{"compound": "wurtzite AlN", "space_group": "P63mc", "system": "Ga on Al's site next to Hf on Al's site, charge 0, spin 1/2, about C1 symmetry, nucleus: Al with 4 N at 1.90 to 1.92 Å, 2.98 Å from the atom with the most spin", "method": "DD-PBE0 on HSE06 geometries", "remark": "the isotropic part lacks core polarization", "isotropic ²⁷Al hyperfine coupling a [MHz]": 8.46, "axial ²⁷Al hyperfine coupling b (A∥ = a + 2b) [MHz]": 8.02}